Simulation summary

An O atom (bonded to 1 In, 1 Ga and 2 Zn; 2.77 Å from the defect) at an O vacancy holding one H (charge +1; as H on metal; the missing O was bonded to 1 In, 1 Ga and 1 Zn; nearest metals Ga at 1.6 Å, Zn at 2.0 Å, In at 2.4 Å, Zn at 3.5 Å and Zn at 3.7 Å) in amorphous In-Ga-Zn oxide (In:Ga:Zn = 2:1:2) was studied in LAK on r²SCAN geometries (remark: such values missed their lab check; a learned potential made the glass), where its quadrupole coupling C_Q of ¹⁷O equals 1.81 MHz. Within LAK on r²SCAN geometries, an O atom (bonded to 2 In, 1 Ga and 1 Zn; 2.49 Å from the defect) at interstitial H (charge +1; as a hydroxyl; nearest metals Ga at 2.5 Å, In at 2.6 Å, In at 2.8 Å, Zn at 2.8 Å and Ga at 2.8 Å) in a-InGaZnO4 (remark: such values missed their lab check; a learned potential made the glass; the sign means little, as η is near 1) is found to have a quadrupole coupling C_Q of ¹⁷O of 2.71 MHz. An O atom (bonded to 2 Ga and 1 Zn; 2.56 Å from the defect) at an O vacancy holding one H (charge -1; as H on metal; the missing O was bonded to 1 Ga and 3 Zn; nearest metals Ga at 1.6 Å, Zn at 1.6 Å, Ga at 2.0 Å, Ga at 3.2 Å and Ga at 3.3 Å) in amorphous In-Ga-Zn-O (In:Ga:Zn = 1:3:2) was studied in r2SCAN (remark: such values missed their lab check; a learned potential made the glass; it may ionize in a larger cell; metals trap two of the electrons, and in HSE06 such forms are almost never as stable as charge +1), where its quadrupole coupling C_Q of ¹⁷O equals 4.11 MHz and its field-gradient asymmetry η equals 0.44. Within r2SCAN, an O atom (bonded to 1 Ga and 2 Zn; 2.90 Å from the defect) at an O vacancy (charge 0; the missing O was bonded to 2 In and 2 Zn; nearest metals In at 1.4 Å, Zn at 1.8 Å, Zn at 2.6 Å, In at 2.6 Å and Zn at 3.1 Å) in amorphous In-Ga-Zn-O (In:Ga:Zn = 5:1:3) (remark: such values missed their lab check; a learned potential made the glass) is found to have a quadrupole coupling C_Q of ¹⁷O of 4.82 MHz and a field-gradient asymmetry η of 0.64. Within r2SCAN, an O atom (bonded to 2 In and 2 Zn; 2.95 Å from the defect) at interstitial H (charge -1; as a hydroxyl; nearest metals Ga at 2.3 Å, Ga at 2.4 Å, Zn at 2.6 Å, Zn at 2.6 Å and Zn at 2.6 Å) in amorphous In-Ga-Zn-O (In:Ga:Zn = 2:1:1) (remark: such values missed their lab check; a learned potential made the glass; it may ionize in a larger cell; metals trap two of the electrons, and in HSE06 such forms are almost never as stable as charge +1) is found to have a quadrupole coupling C_Q of ¹⁷O of -1.54 MHz and a field-gradient asymmetry η of 0.89. Within LAK on r²SCAN geometries, an O atom (bonded to 3 Ga; 3.16 Å from the defect) at an O vacancy (charge 0; the missing O was bonded to 2 Ga; nearest metals Ga at 1.3 Å, Ga at 1.6 Å, Ga at 3.0 Å, Ga at 3.5 Å and Ga at 3.7 Å) in a-Ga2O3 (remark: such values missed their lab check; a learned potential made the glass; includes a lasting rearrangement of the glass) is found to have a quadrupole coupling C_Q of ¹⁷O of 4.83 MHz. Within HSE06 on r²SCAN geometries, an O atom (bonded to 4 Zn; to 3 Zn without the defect; 3.12 Å from the defect) at interstitial H (charge +1; as a hydroxyl; nearest metals Zn at 2.3 Å, In at 2.5 Å, Zn at 2.7 Å, Zn at 2.7 Å and Zn at 2.8 Å) in amorphous indium-zinc oxide (1:3 In:Zn) (remark: such values missed their lab check; a learned potential made the glass; includes a lasting rearrangement of the glass) is found to have a quadrupole coupling C_Q of ¹⁷O of -1.96 MHz. Within HSE06 on r²SCAN geometries, an O atom (bonded to 1 In and 2 Ga; 3.44 Å from the defect) at interstitial H (charge -1; as H on metal; nearest metals In at 1.9 Å, In at 1.9 Å, Zn at 3.5 Å, Zn at 3.5 Å and In at 3.6 Å) in amorphous In-Ga-Zn-O (In:Ga:Zn = 4:2:3) (remark: such values missed their lab check; a learned potential made the glass; usually not the lowest form at this charge; includes a lasting rearrangement of the glass) is found to have a quadrupole coupling C_Q of ¹⁷O of 5.10 MHz. An O atom (bonded to 5 In; to 4 In without the defect; 2.51 Å from the defect) at an O vacancy holding one H (charge +1; as H on metal; the missing O was bonded to 4 In; nearest metals In at 1.8 Å, In at 2.6 Å, In at 2.6 Å, In at 3.6 Å and In at 3.6 Å) in a-In2O3 was studied in r2SCAN (remark: such values missed their lab check; a learned potential made the glass; includes a lasting rearrangement of the glass), where its quadrupole coupling C_Q of ¹⁷O equals 2.83 MHz and its field-gradient asymmetry η equals 0.78. An O atom (bonded to 3 In and 1 Zn at 2.08 to 2.26 Å) in amorphous In-Ga-Zn oxide (In:Ga:Zn = 3:1:2) (defect-free, quenched sample 3) was studied in r2SCAN (remark: such values missed their lab check; a learned potential made the glass), where its quadrupole coupling C_Q of ¹⁷O equals -2.75 MHz and its field-gradient asymmetry η equals 0.74. Within LAK on r²SCAN geometries, an O atom (bonded to 4 In; 3.04 Å from the defect) at an O vacancy (charge +2; the missing O was bonded to 3 In; nearest metals In at 2.3 Å, In at 2.3 Å, In at 2.5 Å, In at 3.1 Å and In at 3.2 Å) in amorphous In-Ga-Zn oxide (In:Ga:Zn = 10:1:1) (remark: such values missed their lab check; a learned potential made the glass) is found to have a quadrupole coupling C_Q of ¹⁷O of 3.42 MHz. Within HSE06 on r²SCAN geometries, an O atom (bonded to 2 In and 1 Ga; 3.76 Å from the defect) at an O vacancy (charge 0; the missing O was bonded to 1 In and 2 Ga; nearest metals Ga at 1.4 Å, In at 1.9 Å, Ga at 2.0 Å, In at 3.5 Å and In at 3.6 Å) in amorphous In-Ga-Zn-O (In:Ga:Zn = 4:1:1) (remark: such values missed their lab check; a learned potential made the glass) is found to have a quadrupole coupling C_Q of ¹⁷O of 5.16 MHz. Within r2SCAN, an O atom (bonded to 1 Ga and 2 Zn; 3.02 Å from the defect) at interstitial H (charge -1; as H on metal; nearest metals Ga at 1.5 Å, Zn at 2.2 Å, Zn at 2.3 Å, Zn at 2.9 Å and Zn at 3.4 Å) in amorphous Ga-Zn oxide (Ga:Zn = 1:2) (remark: such values missed their lab check; a learned potential made the glass; usually not the lowest form at this charge) is found to have a quadrupole coupling C_Q of ¹⁷O of -3.58 MHz and a field-gradient asymmetry η of 0.83. Within r2SCAN, an O atom (bonded to 2 Ga and 1 Zn; to 1 Ga and 2 Zn without the defect; 2.53 Å from the defect) at interstitial H (charge -1; as H on metal; nearest metals Zn at 1.6 Å, In at 2.2 Å, Ga at 2.2 Å, Ga at 3.3 Å and Zn at 3.6 Å) in amorphous In-Ga-Zn-O (In:Ga:Zn = 1:2:1) (remark: such values missed their lab check; a learned potential made the glass; usually not the lowest form at this charge; includes a lasting rearrangement of the glass) is found to have a quadrupole coupling C_Q of ¹⁷O of 5.19 MHz and a field-gradient asymmetry η of 0.42. An O atom (bonded to 1 In and 3 Ga; 3.93 Å from the defect) at interstitial H (charge +1; as a hydroxyl; nearest metals Ga at 2.5 Å, Ga at 2.6 Å, In at 2.7 Å, Ga at 2.7 Å and In at 2.9 Å) in amorphous indium-gallium oxide (1:2 In:Ga) was studied in LAK on r²SCAN geometries (remark: such values missed their lab check; a learned potential made the glass; includes a lasting rearrangement of the glass), where its quadrupole coupling C_Q of ¹⁷O equals 3.38 MHz. An O atom (bonded to 4 In; 2.63 Å from the defect) at interstitial H (charge +1; as a hydroxyl; nearest metals In at 2.5 Å, In at 2.7 Å, In at 2.7 Å, In at 2.7 Å and Zn at 2.7 Å) in amorphous In-Ga-Zn-O (In:Ga:Zn = 2:2:1) was studied in LAK on r²SCAN geometries (remark: such values missed their lab check; a learned potential made the glass; includes a lasting rearrangement of the glass), where its quadrupole coupling C_Q of ¹⁷O equals 1.94 MHz. Within HSE06 on r²SCAN geometries, an O atom (bonded to 3 In and 1 Zn; 2.89 Å from the defect) at interstitial H (charge -1; as H on metal; nearest metals Zn at 1.7 Å, In at 1.9 Å, Zn at 2.5 Å, Ga at 3.0 Å and In at 3.1 Å) in amorphous In-Ga-Zn-O (In:Ga:Zn = 3:1:1) (remark: such values missed their lab check; a learned potential made the glass; usually not the lowest form at this charge) is found to have a quadrupole coupling C_Q of ¹⁷O of 3.89 MHz. Within LAK on r²SCAN geometries, an O atom (bonded to 2 In, 1 Ga and 1 Zn; 3.38 Å from the defect) at an O vacancy (charge 0; the missing O was bonded to 2 In and 1 Zn; nearest metals Zn at 1.7 Å, In at 1.9 Å, In at 2.1 Å, In at 3.3 Å and Zn at 3.5 Å) in amorphous In-Ga-Zn oxide (In:Ga:Zn = 2:1:3) (remark: such values missed their lab check; a learned potential made the glass; it may ionize in a larger cell) is found to have a quadrupole coupling C_Q of ¹⁷O of 3.63 MHz. Within HSE06 on r²SCAN geometries, an O atom (bonded to 4 In at 2.09 to 2.27 Å) in amorphous indium-gallium oxide (1:1 In:Ga) (defect-free, melt-quenched sample 4) (remark: such values missed their lab check; a learned potential made the glass) is found to have a quadrupole coupling C_Q of ¹⁷O of -2.33 MHz. An O atom (bonded to 2 In and 2 Zn; to 3 In and 1 Zn without the defect; 3.79 Å from the defect) at interstitial H (charge +1; as a hydroxyl; nearest metals Zn at 2.2 Å, Zn at 2.4 Å, Zn at 2.5 Å, In at 2.6 Å and In at 2.7 Å) in amorphous indium-zinc oxide (1:1 In:Zn) was studied in HSE06 on r²SCAN geometries (remark: such values missed their lab check; a learned potential made the glass; includes a lasting rearrangement of the glass; the sign means little, as η is near 1), where its quadrupole coupling C_Q of ¹⁷O equals -1.94 MHz. An O atom (bonded to 2 Ga and 2 Zn; 2.52 Å from the defect) at an O vacancy holding two H (charge 0; as two H on metals; the missing O was bonded to 2 Ga and 1 Zn; nearest metals Zn at 1.9 Å, Ga at 1.9 Å, Ga at 2.1 Å, Ga at 3.0 Å and Ga at 3.1 Å) in amorphous In-Ga-Zn-O (In:Ga:Zn = 1:1:4) was studied in r2SCAN (remark: such values missed their lab check; a learned potential made the glass; includes a lasting rearrangement of the glass; the sign means little, as η is near 1), where its quadrupole coupling C_Q of ¹⁷O equals -2.28 MHz and its field-gradient asymmetry η equals 0.94. An O atom (bonded to 2 In and 1 Ga; 3.56 Å from the defect) at an O vacancy (charge 0; the missing O was bonded to 2 In and 1 Ga; nearest metals Ga at 1.6 Å, In at 2.0 Å, In at 2.6 Å, In at 2.9 Å and In at 3.7 Å) in amorphous indium-gallium oxide (3:1 In:Ga) was studied in HSE06 on r²SCAN geometries (remark: such values missed their lab check; a learned potential made the glass), where its quadrupole coupling C_Q of ¹⁷O equals 5.65 MHz. Within LAK on r²SCAN geometries, an O atom (bonded to 2 Ga and 1 Zn; 3.44 Å from the defect) at an O vacancy (charge +2; the missing O was bonded to 1 Ga and 2 Zn; nearest metals Ga at 1.8 Å, Zn at 2.1 Å, Zn at 2.2 Å, Ga at 3.2 Å and Zn at 3.5 Å) in amorphous gallium-zinc oxide (1:1 Ga:Zn) (remark: such values missed their lab check; a learned potential made the glass) is found to have a quadrupole coupling C_Q of ¹⁷O of 4.54 MHz. An O atom (bonded to 4 In; 3.10 Å from the defect) at interstitial H (charge +1; as a hydroxyl; nearest metals Zn at 2.4 Å, Zn at 2.4 Å, In at 2.5 Å, Zn at 2.8 Å and In at 2.9 Å) in amorphous In-Ga-Zn-O (In:Ga:Zn = 5:1:6) was studied in HSE06 on r²SCAN geometries (remark: such values missed their lab check; a learned potential made the glass), where its quadrupole coupling C_Q of ¹⁷O equals 4.11 MHz.